DFT results

Formula; Case; Functional; Remark; Result
glassy InGaZnO4; "O atom (bonded to 2 In, 1 Ga and 1 Zn; 3.47 Å from the defect) at an O vacancy (charge +2; the missing O was bonded to 1 In and 3 Zn; nearest metals Zn at 2.0 Å, Zn at 2.1 Å, In at 2.3 Å, Zn at 2.6 Å and In at 3.2 Å)"; r2SCAN; "such values missed their lab check; a learned potential made the glass"; "¹⁷O NMR quadrupolar coupling parameter C_Q -1.51 MHz; asymmetry parameter η of the electric field gradient tensor 0.60"
amorphous ternary oxide containing indium and zinc in a mole ratio of 1 to 1; "O atom (bonded to 3 In and 1 Zn; 3.18 Å from the defect) at interstitial H (charge -1; as a hydroxyl; nearest metals In at 2.3 Å, In at 2.7 Å, Zn at 2.8 Å, In at 2.8 Å and Zn at 3.0 Å)"; HSE06 on r2SCAN geometries; "such values missed their lab check; a learned potential made the glass; it may ionize in a larger cell; metals trap two of the electrons, and in HSE06 such forms are almost never as stable as charge +1; includes a lasting rearrangement of the glass"; ¹⁷O NMR quadrupolar coupling parameter C_Q 2.44 MHz
glassy In2O3; "O atom (bonded to 3 In; 3.00 Å from the defect) at an O vacancy holding one H (charge +1; as H on metal; the missing O was bonded to 3 In; nearest metals In at 2.0 Å, In at 2.2 Å, In at 2.5 Å, In at 3.2 Å and In at 3.7 Å)"; HSE06 on r2SCAN geometries; "such values missed their lab check; a learned potential made the glass"; ¹⁷O NMR quadrupolar coupling parameter C_Q 5.18 MHz
amorphous 2:2:1 indium-gallium-zinc oxide; O atom (bonded to 3 In and 1 Ga at 1.88 to 2.48 Å), pristine, quenched model 3; r2SCAN with semicore states; "such values missed their lab check; a learned potential made the glass"; ¹⁷O NMR quadrupolar coupling parameter C_Q 3.08 MHz
amorphous Ga-Zn oxide (Ga:Zn = 1:1); "O atom (bonded to 1 Ga and 3 Zn; 3.61 Å from the defect) at an O vacancy (charge +2; the missing O was bonded to 1 Ga and 2 Zn; nearest metals Ga at 1.8 Å, Zn at 2.1 Å, Zn at 2.2 Å, Ga at 3.2 Å and Zn at 3.5 Å)"; HSE06 on r2SCAN geometries; "such values missed their lab check; a learned potential made the glass"; ¹⁷O NMR quadrupolar coupling parameter C_Q 3.48 MHz
amorphous ternary oxide containing indium and zinc in a mole ratio of 1 to 3; "O atom (bonded to 2 In and 2 Zn; 2.87 Å from the defect) at an O vacancy (charge 0; the missing O was bonded to 2 In and 1 Zn; nearest metals Zn at 1.6 Å, In at 1.9 Å, In at 2.3 Å, Zn at 2.7 Å and Zn at 3.1 Å)"; r2SCAN; "such values missed their lab check; a learned potential made the glass; it may ionize in a larger cell"; "¹⁷O NMR quadrupolar coupling parameter C_Q -2.35 MHz; asymmetry parameter η of the electric field gradient tensor 0.52"
amorphous 2:1:2 indium-gallium-zinc oxide; O atom (bonded to 2 In and 1 Zn at 1.88 to 2.17 Å), pristine, quenched model 1; HSE06 on r2SCAN geometries; "such values missed their lab check; a learned potential made the glass"; ¹⁷O NMR quadrupolar coupling parameter C_Q 2.84 MHz
amorphous In-Ga-Zn oxide (In:Ga:Zn = 5:1:6); "O atom (bonded to 2 In and 1 Zn; 2.03 Å from the defect) at interstitial H (charge -1; as a hydroxyl; nearest metals Zn at 2.4 Å, Ga at 2.5 Å, Zn at 2.6 Å, In at 2.8 Å and In at 3.0 Å)"; LAK on r2SCAN geometries; "such values missed their lab check; a learned potential made the glass; it may ionize in a larger cell; metals trap two of the electrons, and in HSE06 such forms are almost never as stable as charge +1"; ¹⁷O NMR quadrupolar coupling parameter C_Q 3.75 MHz